First-principles data

crystal; case; method; remark; result
amorphous SiO2 with 4.1 OH per 100 Å² of surface; "reaction O-H* + RuCpEt(CO)2 → O-RuEt(CO)2* + CpH (RuCpEt(CO)2 = dicarbonyl(cyclopentadienyl)(ethyl)ruthenium) at a full inhibitor layer of (dimethylamino)trimethylsilane (bound by SiMe3(NMe2) + H* → SiC3H9* + C2H7N; 2.8 per nm²), 1.45 nm² periodic slab model"; r2SCAN+rVV10; "an unconfirmed saddle; one patch of a glass that a learned potential made; the slab has a lower form"; "net Bader charge of the reacting O atom at the TS -1.56 e; net Bader charge of the reacting H atom at the TS 0.09 e; net Bader charge of the reacting Ru atom at the TS 0.97 e; net Bader charge of the reacting C atom at the TS 0.00 e"
bare Ru(0001); "reaction [C5H6O2]H* + Ru(EtCp)2 → [C5H6O2]Ru(EtCp)* + EtCpH (Ru(EtCp)2 = bis(ethylcyclopentadienyl)ruthenium) at a full inhibitor layer of acetylacetone (enol) (bound by Hacac → C5H7O2* + ½ H2; 2.5 per nm²), 1.57 nm² cell"; r2SCAN+rVV10; -; "net Bader charge of the reacting O atom at the TS -1.17 e; net Bader charge of the reacting H atom at the TS 0.45 e; net Bader charge of the reacting Ru atom at the TS 0.75 e; net Bader charge of the reacting C atom at the TS -0.19 e"
amorphous Al2O3 with 7.2 OH per nm²; reaction O-H* + GaMe3 → O-GaMe2* + CH4 (GaMe3 = trimethylgallium), 1.11 nm² cell; r2SCAN+rVV10; "one patch of a glass that a learned potential made; the slab has a lower form"; "net Bader charge of the reacting O atom at the TS -1.58 e; net Bader charge of the reacting H atom at the TS 0.46 e; net Bader charge of the reacting Ga atom at the TS 1.48 e; net Bader charge of the reacting C atom at the TS -0.50 e"
amorphous HfO2 with 6.7 OH per nm²; "reaction O-[C3H9Si]* + HfCl4 → O-HfCl3* + [C3H9Si]Cl at a full inhibitor layer of (dimethylamino)trimethylsilane (bound by SiMe3(NMe2) + H* → SiC3H9* + C2H7N; 2.5 per nm²), less one molecule per cell,, 1.19 nm² cell"; r2SCAN+rVV10; one patch of a glass that a learned potential made; "net Bader charge of the reacting O atom at the TS -1.32 e; net Bader charge of the reacting Si atom at the TS 2.87 e; net Bader charge of the reacting Hf atom at the TS 2.54 e; net Bader charge of the reacting Cl atom at the TS -0.72 e"
OH-covered Cu2O(100) (5.6 bridging OH per nm²), a model for native Cu oxide; "reaction C6H11O* + H2 → C6H12O + H* at a full inhibitor layer of 3-hexyne (bound by hexyne + H* → C6H11*; 2.8 per nm²), 1.43 nm² periodic slab model"; r2SCAN+rVV10; an unconfirmed saddle; net Bader charge of the reacting O atom at the TS -1.19 e
clean Mo(110); reaction MoOF4 → MoF4* + O*, 1.12 nm² periodic slab model; r2SCAN+rVV10; -; net Bader charge of the reacting O atom at the TS -1.12 e
unmodified anatase TiO2(101); "etch step *Ti + *OH + HCl(g) → *Ti-Cl + H2O(g) (HCl turning OH into H2O; once the site has reacted with 1 HCl), in-plane supercell area: 1.16 nm2"; r2SCAN+rVV10; -; "Bader charge of the reacting O at the TS -1.25 e; Bader charge of the reacting Cl at the TS -0.49 e; Bader charge of the reacting H at the TS 0.48 e"
β-Si3N4(0001) with mixed OH/NH termination (6.0 and 6.0 groups per nm², respectively); reaction Mo(MeCp)(CO)2(NO) → Mo(MeCp)(CO)(NO)* + CO (Mo(MeCp)(CO)2(NO) = dicarbonyl(methylcyclopentadienyl)(nitrosyl)molybdenum), 1.50 nm² periodic slab model; r2SCAN+rVV10; the slab has a lower form; "net Bader charge of the reacting O atom at the TS -1.48 e; net Bader charge of the reacting Mo atom at the TS 1.58 e; net Bader charge of the reacting C atom at the TS 1.09 e"
disordered RuO2 layer on Ru(0001), with 3.8 OH per nm² (a model of ruthenium's native oxide); reaction Ru(tmm)(CO)3 → Ru(tmm)(CO)2* + CO (Ru(tmm)(CO)3 = tricarbonyl(trimethylenemethane)ruthenium), 1.57 nm² periodic slab model; r2SCAN+rVV10; "one patch of a glass that a learned potential made; other bonds change too"; "net Bader charge of the reacting O atom at the TS -0.90 e; net Bader charge of the reacting Ru atom at the TS 0.96 e; net Bader charge of the reacting C atom at the TS 0.97 e"